Simulation summary

KB21H18 (#5) by DFT-r2SCAN => Fröhlich α (electrons) 8.40, mean longitudinal optical phonon energy 14 meV
β-SrGe(PO4)2 by DFT-r2SCAN => Fröhlich α (electrons) 3.70, electron-polaron binding energy Eb 198 meV, electron polaron mass 1.6 mₑ, mean longitudinal optical phonon energy 50 meV